DFT results

O vacancy near the interface of SiO$_{2}$ on the polar faces of 4H-SiC, 5.0 Å into the a-SiO$_{2}$ from interface 1, (0001) Si face of 4H-SiC in contact with SiO$_{2}$, bonded to 2 Si by r²SCAN (remark: one site in one model; one charge is only metastable; the same calculation in HSE06 missed its lab check) => Fermi level above the 4H-SiC VBM at which charge states +2 and 0 have equal formation energy -0.46 eV, Fermi level above the 4H-SiC VBM at which charge states +1 and 0 have equal formation energy -0.94 eV